DFT results

- SnGeO2 [Pc]: LDA energy of mixing from GeO and SnO in the Pca21 structure -8.427 meV/atom, highest zone-centre vibration of the computed cell 556.5 cm⁻¹